Computed values

When AlScSiO5 (#14) is calculated with r2SCAN+rVV10, the net magnetization is 0.0 μ_B/atom.
When MnSrSiO5 (#62) is calculated with r2SCAN+U (remark: the magnetic order is undecided), the net magnetization is 0.4 μ_B/atom.
We ran r2SCAN+U on CrAuF3 (#12) and found that its net magnetization is 0.0 μ_B/atom.
We ran r²SCAN on Cr8InCd3AsSe3S12 (#6) and found that its net magnetization is 0.9 μ_B/atom.